First-principles data

compound, system, theory, remark, result
gaseous Rh(thd)(CO), "name: carbonyl(2,2,6,6-tetramethyl-3,5-heptanedionato)rhodium", r2SCAN-D4//ωB97X-D3(BJ), not checked against measurements, vertical IE 7.33 eV; adiabatic IP 7.30 eV; vertical EA 1.30 eV; EA_adiab 1.68 eV; VDE (anion) 2.29 eV
gaseous SnH(NMe2), name: (dimethylamido)hydridotin, r2SCAN-D4//ωB97X-D3(BJ), not checked against measurements, vertical IE 8.24 eV; adiabatic IP 7.60 eV; vertical EA 0.49 eV; EA_adiab 0.71 eV; VDE (anion) 0.87 eV
gaseous H2S2, name: disulfane, B2GP-PLYP-D3(BJ)//ωB97X-D3(BJ), -, vertical IE 9.96 eV; adiabatic IP 8.90 eV; EA_adiab 0.71 eV
gaseous ReO2(NMe2), name: (dimethylamido)dioxorhenium, PBE0-D3(BJ)//ωB97X-D3(BJ), not checked against measurements, vertical IE 8.32 eV; adiabatic IP 8.25 eV; vertical EA 0.62 eV; EA_adiab 1.31 eV; VDE (anion) 2.30 eV